Calculated properties

| Compound | Functional | Total energy with respect to the Pa-3 structure [meV atom⁻¹] |
|---|---|---|
| fluorite HfO2 | PET-OMAD-S (machine-learned potential) | -81.67 |